compound  space group  system  theory  enthalpy of formation [eV/atom]  experiment
Pa2ZrN3  Immm  -  DFT (r2SCAN)  -1.5  -
ThSiO4  I41/amd  -  DFT (r2SCAN)  -3.6  formation enthalpy = -2117.5 kJ/mol (thorite, 298.15 K)
LiNi16Ge15  Pm  -  DFT (r2SCAN)  -0.3  -
BaGd7Sc7HfO16  Cm  -  DFT (r2SCAN)  -3.0  -
CsRh3O6  C2/m  -  DFT (r2SCAN)  -1.1  -
NaCuAl2S4  Pmn21  -  DFT (r2SCAN)  -1.1  -
LaZrAs2  R-3m  -  DFT (r2SCAN)  -1.6  -
Ni2SnI6  R3m  -  r2SCAN+rVV10  -0.4  -
Tc3Ge  P63/mmc  -  DFT (r2SCAN)  0.1  -
Tl5Ga11O24  I4122  no spin  DFT (r2SCAN)  -1.6  -
Mg3N6Te2  R-3  -  r2SCAN+rVV10  0.0  -
Nd2Al2B9  I4/mmm  -  DFT (r2SCAN)  -0.5  -
BaEuO2  R-3m  -  DFT (r2SCAN)  -2.9  -
OsSi2  C2/m  -  DFT (r2SCAN)  -0.4  OsSi2 (Cmce): formation enthalpy = -24.6 kcal/mol, or -0.356 eV/atom (298 K)
Sn12Ta5Se22  P1  -  r2SCAN+rVV10  -0.6  -
Mn8Ir9Au5Al4  Cmmm  -  DFT (r2SCAN)  -0.6  -
Tl31Bi(P2O7)8  P1  -  DFT (r2SCAN)  -1.8  -
anhydrite (CaSO4)  Cmcm  -  r2SCAN+rVV10  -2.4  formation enthalpy = -2.475 eV/atom (anhydrite, 298 K)
NbNi8  I4/mmm  -  DFT (r2SCAN)  -0.1  -
CaF2  Fm-3m  -  r2SCAN+rVV10  -4.3  formation enthalpy = -4.215 eV/atom (298 K)
NaBaMnAlS4  I-4  -  hybrid DFT (HSE06)  -1.6  -
AuHg  R-3m  -  DFT (r2SCAN)  0.1  -
ThN2  C2/m  -  DFT (r2SCAN)  -1.4  -
La3CBi  Pnma  -  DFT (r2SCAN)  -0.7  -